First-principles data

With BEEF-vdW on rescaled rev-vdW-DF2 geometries, we obtain for the Nb_Ni defect 1.6 Å beneath the Ni/Si-terminated (010) surface of NiSi (axis convention b < a < c) (remark: the same calculation in rev-vdW-DF2 missed its lab check on pure metals; metastable, as a structure with a displaced host atom lies lower) an energy to replace one nickel atom with niobium, using solid niobium and ferromagnetic solid nickel as reservoirs of 0.74 eV and a segregation energy E_seg with respect to the same type of site at a depth of 5.0 Å (negative if this site is favoured) of -1.11 eV. With RPBE on rescaled rev-vdW-DF2 geometries, we obtain for the Nb_Si defect 3.1 Å beneath the Ni-terminated (100) surface of δ-Ni2Si (axis convention b < a < c) (remark: the same calculation in rev-vdW-DF2 missed its lab check on pure metals; the clean slab may be magnetic) a Nb_Si defect formation energy with chemical potentials from solid Nb and solid Si of 1.72 eV. Calculations on Mg in place of one Rh atom 0.7 Å below the stepped Rh(211) surface with r²SCAN+rVV10 on rescaled rev-vdW-DF2 geometries (remark: the same calculation in rev-vdW-DF2 missed its lab check on pure metals; the slab may have a lower magnetic state) yield a Mg_Rh defect formation energy with chemical potentials from solid Mg and solid Rh of -1.62 eV and a segregation energy E_seg with respect to the same type of site at a depth of 4.5 Å (negative if this site is favoured) of -1.03 eV. Calculations on In in place of one Ti atom 2.8 Å below the Si/Ti-terminated C54-TiSi2(131) surface (axes a < b < c) with rev-vdW-DF2 (remark: this method missed its lab check on pure metals) yield a substitution energy E_sub with InH3 gas minus 3/2 H2 as the In reservoir and solid Ti as the Ti reservoir of 1.78 eV and a segregation energy E_seg with respect to the same type of site at a depth of 4.6 Å (negative if this site is favoured) of 0.11 eV. Calculations on substitutional Rh at a site 0.7 Å below the Ru(10-10) surface with BEEF-vdW on rescaled rev-vdW-DF2 geometries (remark: the same calculation in rev-vdW-DF2 missed its lab check on pure metals) yield a Rh_Ru defect formation energy with chemical potentials from solid Rh and solid Ru of -0.16 eV and a segregation energy E_seg with respect to the same type of site at a depth of 4.6 Å (negative if this site is favoured) of -0.11 eV. Calculations on an B atom occupying an Zr site in amorphous Zr41Si11N48 (average over sites) with RPBE on r²SCAN geometries (remark: not checked against measurements; a learned potential made the glass) yield a substitutional energy with respect to bulk boron and bulk zirconium of 2.16 eV. With BEEF-vdW on rescaled rev-vdW-DF2 geometries, we obtain for Hf in place of one Si atom in the top plane of the Mo/Si-terminated tetragonal MoSi2(110) surface (remark: the same calculation in rev-vdW-DF2 missed its lab check on pure metals) a Hf_Si defect formation energy with chemical potentials from solid Hf and solid Si of 0.11 eV and a segregation energy E_seg with respect to the same type of site at a depth of 4.5 Å (negative if this site is favoured) of -1.52 eV. With rev-vdW-DF2, we obtain for Zr in place of one Ta atom 4.6 Å below the Ta(110) surface (remark: this method missed its lab check on pure metals) a Zr_Ta defect formation energy with chemical potentials from solid Zr and solid Ta of 0.47 eV. With r²SCAN+rVV10 on rescaled rev-vdW-DF2 geometries, we obtain for one Nb solute atom at a substitutional site 4.0 Å under the FM Co(0001) surface (remark: the same calculation in rev-vdW-DF2 missed its lab check on pure metals) an energy to replace one cobalt atom with niobium, using solid niobium and ferromagnetic solid cobalt as reservoirs of 0.70 eV. Calculations on the Sc_Ti defect 5.1 Å beneath the Si/Ti-terminated (210) surface of TiSi (axes b < c < a) with BEEF-vdW on rescaled rev-vdW-DF2 geometries (remark: the same calculation in rev-vdW-DF2 missed its lab check on pure metals) yield a Sc_Ti defect formation energy with chemical potentials from solid Sc and solid Ti of 0.24 eV. Calculations on Si on Zr's site in amorphous Ru50Zr50 (mean over sites) with r2SCAN (remark: not checked against measurements; a learned potential made the glass; only 1 site gave a value) yield a substitutional energy with respect to bulk silicon and bulk zirconium of 0.41 eV. Calculations on the Zr_Co defect 0.2 Å beneath the Al/Co-terminated (110) surface of CoAl with r²SCAN+rVV10 on rescaled rev-vdW-DF2 geometries (remark: the same calculation in rev-vdW-DF2 missed its lab check on pure metals; the slab may have a lower magnetic state) yield an energy to replace one cobalt atom with zirconium, using solid zirconium and ferromagnetic solid cobalt as reservoirs of 0.25 eV and a segregation energy E_seg with respect to the same type of site at a depth of 4.1 Å (negative if this site is favoured) of -2.92 eV. Calculations on Ru substituting for one Si atom at a depth of 2.1 Å in Sc-terminated ScSi(010) (axes c < a < b) with rev-vdW-DF2 (remark: this method missed its lab check on pure metals; run without spin, though it may be magnetic) yield a Ru_Si defect formation energy with chemical potentials from solid Ru and solid Si of 1.19 eV. With RPBE on r²SCAN geometries, we obtain for an Si atom occupying an Ir site in amorphous Ir45Ta55 (average over sites) (remark: not checked against measurements; a learned potential made the glass; only 2 sites gave a value) a substitutional energy with respect to bulk silicon and bulk iridium of 0.27 eV. Calculations on Sc_Si in the outermost plane of the mixed Ru/Si-terminated CsCl-type RuSi(110) surface with rev-vdW-DF2 (remark: this method missed its lab check on pure metals) yield a Sc_Si defect formation energy with chemical potentials from solid Sc and solid Si of -1.02 eV and a segregation energy E_seg with respect to the same type of site at a depth of 4.2 Å (negative if this site is favoured) of -0.16 eV. With BEEF-vdW on rescaled rev-vdW-DF2 geometries, we obtain for substitutional Ir at a site 4.6 Å below the W(100) surface (remark: the same calculation in rev-vdW-DF2 missed its lab check on pure metals) an Ir_W defect formation energy with chemical potentials from solid Ir and solid W of 0.52 eV.